The (100) surface plane of Co3Pd intermetallic (I4/mmm) (7.2 Å film) was studied in DFT-LDA, where its work function equals 5.05 eV.

Within r2SCAN meta-GGA, a slab cut parallel to the (10-10) plane of ordered YPt2In0.5Al0.5 (about 8 Å thick, with Ag for the outermost Pt) is found to have a work function of 3.51 eV.

Within HSE06 hybrid DFT, a nanosheet of Ni5SiSe2 is found to have a work function of 4.95 eV.

the Y3RhPd2InSn2(010) surface (Amm2) (19.9 Å film) was studied in HSE06 hybrid DFT, where its work function equals 3.37 eV.

Within vdW-DF3-opt2, the (010) surface of ZrMoN2 (Pnma) (7.6 Å film) is found to have a work function of 4.04 eV.

Within DFT-LDA, the (101) surface plane of SrRhGa intermetallic (P4/nmm) (11.2 Å film) is found to have a work function of 3.42 eV.

The (110) surface plane of vanadium gallium germanide (V4GaGe) (P4/mmm) (8.9 Å film) was studied in r2SCAN meta-GGA, where its work function equals 4.54 eV.

Within DFT (PBEsol), the (010) surface of TaNbMnB4 (Imm2) (6.4 Å film) is found to have a work function of 4.83 eV.

Within HSE06 hybrid DFT, the (110) surface plane of GdAg2 intermetallic (I4/mmm) (13.0 Å film) is found to have a work function of 3.45 eV.

the tantalum hemicarbide(10-10) surface (P-31m) (10.9 Å film) was studied in DFT (PBEsol), where its work function equals 3.85 eV.

Within BEEF-vdW, the (10-11) surface of Pt3Zn2 (R-3m) (9.7 Å film) is found to have a work function of 5.06 eV.

Within r2SCAN meta-GGA, the Hf4C2AsS(11-20) surface (P-6m2) (5.0 Å film) is found to have a work function of 3.65 eV.